Calculated properties

B2 PdBe (space group #221), r2SCAN-optimized geometry by LAK (remark: the lattice has imaginary phonons at 295 K in one or more functionals) => product ρλ of resistivity and mean free path (constant mean free path) 8.01 ×10⁻¹⁶ Ω m²
ScAg2In (space group #225), r2SCAN-optimized geometry by r²SCAN + SOC => product ρλ of resistivity and mean free path (constant mean free path) 15.6 ×10⁻¹⁶ Ω m²